Computed values

(001) face of monoclinic HfO2, reconstructed while bare and then modified by replacing O with 2 F at 0.9 per nm², recoil ejection of HfF from the surface, HfF (bridging ligands included) given a 23.85 eV kick normal to and out of the surface, 6 Hf-O and 1 F-Hf bonds to the surface, Hf lying 1.42 Å below the top atom, 1.06 nm² lateral cell, 0 K, one MD run, desorbing fragment = kicked atoms with retained ligands, minus any fragments that broke loose by r2SCAN molecular dynamics => m_sph of the departing fragment at t = 315.27 fs 0.00 μ_B